| formula | symmetry | system | method | remark | result |
|---|---|---|---|---|---|
| RuAl | Pm-3m | vanadium diffusion by exchange with a vacancy, starting from V on Ru's site and a vacancy of Ru, whose lowest pair has V moved to Al's site | optB86b-vdW on r2SCAN geometries | not checked against measurements; the host rearranges differently round the pair and the lone vacancy | solute–vacancy binding enthalpy at 0 K (positive when the pair is bound) 0.52 eV |
| bare (110)-oriented Mo | - | band of the antisymmetric N-H stretch of NH2 bonded to two Mo (2 modes per cell) at the reacting site after the step N2H4 → NH2* + NH2* (N2H4 dissociates at its N-N bond), 1.1 nm² cell | rev-vdW-DF2 | such values missed their lab check in r2SCAN+rVV10; the product may have lower forms | harmonic band position averaged over modes with intensities as weights 3384 1/cm |
| a-HfO2/a-InGa3Zn2O8 stack | - | Ga vacancy with added 2 H (charge -1; 2.9 Å into the amorphous InGa3Zn2O8 from the interface; nearest its centre are H at 1.0 Å, H at 1.1 Å and O at 1.7 Å) in a stack | PBEsol on HSE06 geometries | atoms' shifts narrowly missed their lab check; one small model of the interface; includes a wider rearrangement of the stack | defect-induced initial-state In 3d CLS of a single atom at 2.9 Å from the centre of the defect -0.04 eV; defect-induced initial-state Zn 2p CLS of a single atom at 2.9 Å from the centre of the defect -0.69 eV; defect-induced initial-state O 1s CLS of a single atom at 3.1 Å from the centre of the defect 0.48 eV; defect-induced initial-state Ga 2p CLS of a single atom at 3.1 Å from the centre of the defect -0.29 eV; defect-induced initial-state Hf 4f CLS of a single atom at 3.4 Å from the centre of the defect 0.33 eV; initial-state In 3d core-electron binding energy shift (ΔCEBE) induced by the defect on one atom lying 3.5 Å from its centre, the lower in value of 2 classes at that radius -0.39 eV |
| Ni2Si | Pnma | Co2Si-type structure, axes b < a < c, in shear on (101) along [010], other stresses relaxed | RPBE | - | shear stress based on instantaneous area at a shear strain γ of 18.8% 8.24 GPa; shear stress based on instantaneous area at a shear strain γ of 21% 8.06 GPa; shear stress based on instantaneous area at a shear strain γ of 24.5% 5.91 GPa |